gaseous CF3C≡CH (name: 3,3,3-trifluoropropyne) was studied in ωB97X-D3(BJ), where its Hirshfeld fragment charge q(CH) equals 0.07 e, its lowest Hirshfeld net atomic charge for carbon with no bonded hydrogen neighbour equals -0.10 e, its highest Hirshfeld atomic charge of any C without C–H bonds equals 0.24 e and its Hirshfeld atomic charge of each F equals -0.07 e.